Calculated properties

Task: estimate the DFT (r2SCAN) result for Tb3Si2S8I (C2/c, #15).
Answer: Tb 5d orbital occupancy per atom 1.7, Si 3p orbital occupancy per atom 2.2, S 3p orbital occupancy per atom 4.7, normalized first moment of the occupied S 3p projected density of states about the VBM -2.40 eV, I 5p orbital occupancy per atom 5.3 and normalized first moment of the occupied I 5p projected density of states about the VBM -1.17 eV

Task: estimate the r2SCAN+rVV10 result for PbZrO3 (R-3).
Answer: Pb 6s orbital occupancy per atom 1.8, normalized first moment of the occupied Pb 6s projected density of states about the VBM -5.79 eV, Pb 6p orbital occupancy per atom 1.0, normalized first moment of the occupied Pb 6p projected density of states about the VBM -3.12 eV, Zr 4d orbital occupancy per atom 1.8 and normalized first moment of the occupied Zr 4d projected density of states about the VBM -3.43 eV

Q: What does DFT (r2SCAN) give for Zn2Rh3La (P6/mmm, #191)?
A: The Zn 3d orbital occupancy per atom is 9.9 and the barycentre of the filled part of the Zn 3d band referenced to the Fermi energy is -7.13 eV.

Task: estimate the DFT (r2SCAN) result for Al4NiLa3 (Pmmn, #59).
Answer: Al 3p orbital occupancy per atom 2.1 and barycentre of the filled part of the Al 3p band referenced to the Fermi energy -2.26 eV

Task: estimate the DFT (r2SCAN) result for Pt4MgLa (F-43m, #216).
Answer: La 5d orbital occupancy per atom 2.5, barycentre of the filled part of the La 5d band referenced to the Fermi energy -3.13 eV, La 4f orbital occupancy per atom 0.2, barycentre of the filled part of the La 4f band referenced to the Fermi energy -2.33 eV, Pt 5d orbital occupancy per atom 9.0 and barycentre of the filled part of the Pt 5d band referenced to the Fermi energy -3.30 eV

Q: What does r2SCAN+rVV10 give for Zr2SiAsTe2 (P-4m2, #115)?
A: The Zr 4d orbital occupancy per atom is 3.1, the barycentre of the filled part of the Zr 4d band referenced to the Fermi energy is -3.03 eV, the Si 3p orbital occupancy per atom is 2.7, the barycentre of the filled part of the Si 3p band referenced to the Fermi energy is -3.79 eV, the As 4s orbital occupancy per atom is 1.5 and the barycentre of the filled part of the As 4s band referenced to the Fermi energy is -11.98 eV.

Task: estimate the DFT (r2SCAN) result for NiSmSb2 (P4/nmm, #129).
Answer: Sm 5d orbital occupancy per atom 2.3, barycentre of the filled part of the Sm 5d band referenced to the Fermi energy -2.70 eV, Ni 3d orbital occupancy per atom 9.0, barycentre of the filled part of the Ni 3d band referenced to the Fermi energy -1.78 eV, Sb 5s orbital occupancy per atom 1.6 and barycentre of the filled part of the Sb 5s band referenced to the Fermi energy -9.71 eV

Q: What does r2SCAN+U give for V2Rb3Cl2F5 (I4/mmm, #139)?
A: The Rb 4p orbital occupancy per atom is 6.0, the normalized first moment of the occupied Rb 4p projected density of states about the VBM is -10.59 eV, the V 3d orbital occupancy per atom is 3.4, the normalized first moment of the occupied V 3d projected density of states about the VBM is -0.64 eV, the Cl 3p orbital occupancy per atom is 5.7 and the normalized first moment of the occupied Cl 3p projected density of states about the VBM is -3.43 eV.

Q: What does r2SCAN+rVV10 give for C28H34N4O4 (P-1, #2)?
A: The C 2p orbital occupancy per atom is 2.8, the normalized first moment of the occupied C 2p projected density of states about the VBM is -4.87 eV, the H 1s orbital occupancy per atom is 0.7, the normalized first moment of the occupied H 1s projected density of states about the VBM is -5.08 eV, the O 2p orbital occupancy per atom is 4.1 and the normalized first moment of the occupied O 2p projected density of states about the VBM is -5.53 eV.

Q: What does DFT (r2SCAN) give for GaCuTi4C2 (P-6m2, #187)?
A: The Ga 4p orbital occupancy per atom is 2.3, the barycentre of the filled part of the Ga 4p band referenced to the Fermi energy is -2.54 eV, the C 2p orbital occupancy per atom is 3.4 and the barycentre of the filled part of the C 2p band referenced to the Fermi energy is -3.48 eV.

Q: What does r2SCAN+rVV10 give for C6H12Li2O12S2 (P-1, #2)?
A: The H 1s orbital occupancy per atom is 0.4, the normalized first moment of the occupied H 1s projected density of states about the VBM is -7.42 eV, the C 2p orbital occupancy per atom is 2.6, the normalized first moment of the occupied C 2p projected density of states about the VBM is -5.16 eV, the O 2p orbital occupancy per atom is 4.9 and the normalized first moment of the occupied O 2p projected density of states about the VBM is -4.38 eV.

Task: estimate the DFT (r2SCAN) result for Ce5Cm3N8 (R-3m).
Answer: Ce 5d orbital occupancy per atom 1.6, barycentre of the filled part of the Ce 5d band referenced to the Fermi energy -2.91 eV, Ce 4f orbital occupancy per atom 1.0, barycentre of the filled part of the Ce 4f band referenced to the Fermi energy -1.00 eV, number of electrons in occupied 6d states per curium atom 1.5 and occupied Cm 6d band center relative to the Fermi level -2.81 eV